DFT results

With DD-r2SCAN, we obtain for a Ge–B defect pair (Ge_C–B_C) in cubic C [Fd3̄m] (in its lowest form at each charge) (remark: the pair may not be bound) a lowest principal value of the elastic dipole tensor for q = -1, E_F = E_VBM (positive = expansive) of 36.7 eV, an elastic dipole tensor, middle principal component, q = -1, E_F at VBM, positive if the defect expands the lattice of 36.7 eV and a highest principal component of the elastic dipole tensor, P_max (charge state -1, Fermi level at the valence band maximum, positive for expansion of the host) of 37.0 eV.

Calculations on vanadium replacing Y in bixbyite Y₂O₃ (in its lowest form at each charge) with HSE06 (remark: the supercell may bias an open shell's anisotropy; not checked against measurements) yield a lowest principal value of the elastic dipole tensor for q = +1, E_F = E_VBM (positive = expansive) of -14.5 eV, an elastic dipole tensor, middle principal component, q = +1, E_F at VBM, positive if the defect expands the lattice of -12.9 eV and a highest principal component of the elastic dipole tensor, P_max (charge state +1, Fermi level at the valence band maximum, positive for expansion of the host) of -12.6 eV.